Calculated properties

| formula | space group | system | theory | calculated VBM–CBM gap [eV] | lab value |
|---|---|---|---|---|---|
| SiO2 | Ima2 | (001) in-plane biaxial strain of +1% | PBE0@PBE | 8.2 | unstrained SiO2 (phase not stated): band gap 9.0 eV (indirect) |